Compound & Symmetry & Method & Calculated energy gap [eV] \\
\hline
BaSbO$_{2}$I & #63 & HSE06 & 3.58 \\
MnGeO & Imm2 & HSE06 & 0.00 \\
Pt$_{2}$MnTa & #139 & r²SCAN & 0.00 \\
CuRa$_{2}$PoO$_{6}$ & #139 & HSE06 & 0.87 \\
BiAuBa & #194 & HSE06 & 0.00 \\
FeTe$_{2}$O$_{5}$Br & #14 & HSE06 & 2.91 \\
PtSi$_{2}$ & #58 & r²SCAN & 0.00 \\
AuNiAgO$_{4}$ & #74 & HSE06 & 0.23 \\
KYSiSe4 & P21 & HSE06 & 3.11 \\
ordered Ba$_{0.5}$Sr$_{1.5}$CuCoO$_{6}$ & #35 & HSE06 & 0.00 \\
YTeS & Immm & HSE06 & 0.00 \\
C$_{7}$H$_{5}$LaO$_{7}$S & #2 & r2SCAN+rVV10 & 3.42 \\
rubidium tetrachloroferrate(III) & Pnma & HSE06 & 3.69 \\
C5H8F4N2O & C2/c & HSE06 & 6.41 \\
Zn$_{4}$Au$_{2}$La & #65 & r²SCAN & 0.00 \\
C12H22CdN4O14 & P-1 & r2SCAN+rVV10 & 3.53 \\
CrBiRbCl$_{6}$ & #5 & r2SCAN+U+rVV10 & 1.59 \\
TiSi$_{2}$O$_{6}$ & #61 & HSE06 & 5.18 \\
CeNiP$_{2}$O$_{8}$ & #164 & HSE06 & 2.27 \\
Sr6Sn2NS & Fm-3m & r2SCAN+rVV10 & 0.00 \\
HfNiTe$_{2}$ & #64 & HSE06 & 0.00 \\
Nb$_{2}$O$_{3}$ & #148 & GW (G0W0@HSE06) & 0.60 \\
Pd$_{2}$Te$_{3}$ & #148 & HSE06 & 0.00 \\
AgCuIn2Sn2S8 & Imm2 & HSE06 & 1.38 \\
Sc$_{4}$S$_{3}$ & #65 & HSE06 & 0.00 \\
ordered K$_{1.5}$Li$_{0.5}$ZnF$_{4}$ & #164 & HSE06 & 7.16 \\
K2CuBr2Cl & Cmcm & HSE06 & 3.26 \\
TlFeS$_{2}$O$_{8}$ & #148 & HSE06 & 3.21 \\
RhPd$_{2}$S$_{4}$ & #74 & HSE06 & 0.00 \\
CrS$_{2}$ & #227 & HSE06 & 0.00 \\
CrLiRbO$_{4}$ & #173 & HSE06 & 4.42 \\
MnBaSi & #129 & HSE06 & 0.00 \\